Simulation summary

1. Ba2Ti3Se8 [C2/m]: r²SCAN+rVV10 conduction-band density-of-states effective mass 2.5 mₑ, effective density of states in the conduction band at 300 K 9.9e+19 cm^-3, energy separation to the next conduction band 0.28 eV, m_h* 0.58 mₑ, hole DOS mass m_dh 1.6 mₑ, effective density of states at the valence band edge at 300 K 5e+19 cm^-3
2. GdYO₂Te [I4mm]: DFT (r2SCAN) conduction-band density-of-states effective mass 3.7 mₑ, effective density of states in the conduction band at 300 K 1.8e+20 cm^-3, energy difference from the first conduction band to the next with the same spin 0.62 eV, m_h* 0.57 mₑ, hole DOS mass m_dh 3.2 mₑ, effective density of states at the valence band edge at 300 K 1.4e+20 cm^-3
3. SrMgSn(PO₄)₂ [P1̄]: DFT (r2SCAN) conduction-band density-of-states effective mass 3.8 mₑ, effective density of states in the conduction band at 300 K 1.9e+20 cm^-3, energy separation to the next conduction band 0.65 eV, m_h* 2.8 mₑ, hole DOS mass m_dh 6.5 mₑ, effective density of states at the valence band edge at 300 K 4.1e+20 cm^-3
4. Cs₂AgRuCl₆ (cesium silver ruthenium chloride) [Fm3̄m]: r²SCAN+rVV10 conduction-band density-of-states effective mass 7.0 mₑ, effective density of states in the conduction band at 300 K 4.6e+20 cm^-3, energy difference from the first conduction band to the next with the same spin 0.11 eV, m_h* 10 mₑ, hole DOS mass m_dh 11 mₑ, effective density of states at the valence band edge at 300 K 9.5e+20 cm^-3
5. Rb3Co(NO3)Cl4 [Pnma]: r²SCAN+U conduction-band density-of-states effective mass 18 mₑ, effective density of states in the conduction band at 300 K 2e+21 cm^-3, energy difference from the first conduction band to the next with the same spin 0.00 eV, m_h* 8.6 mₑ, hole DOS mass m_dh 12 mₑ, effective density of states at the valence band edge at 300 K 9.9e+20 cm^-3
6. MgSiO₃ [Pna2₁]: DFT (r2SCAN) conduction-band density-of-states effective mass 0.44 mₑ, effective density of states in the conduction band at 300 K 7.3e+18 cm^-3, energy separation to the next conduction band 1.69 eV, m_h* 6.2 mₑ, hole DOS mass m_dh 5.4 mₑ, effective density of states at the valence band edge at 300 K 3.1e+20 cm^-3
7. Rb₃EuSi₂O₇ [P6₃/mmc]: DFT (r2SCAN) conduction-band density-of-states effective mass 3.8 mₑ, effective density of states in the conduction band at 300 K 1.9e+20 cm^-3, energy difference from the first conduction band to the next with the same spin 0.00 eV, E_CBM(opposite spin) − E_CBM 3.53 eV, m_h* 11 mₑ, hole DOS mass m_dh 9.5 mₑ
8. FeGeSe [P2₁/c]: DFT (r2SCAN) conduction-band density-of-states effective mass 2.7 mₑ, effective density of states in the conduction band at 300 K 1.1e+20 cm^-3, energy separation to the next conduction band 0.26 eV, m_h* 3.1 mₑ, hole DOS mass m_dh 9.6 mₑ, effective density of states at the valence band edge at 300 K 7.5e+20 cm^-3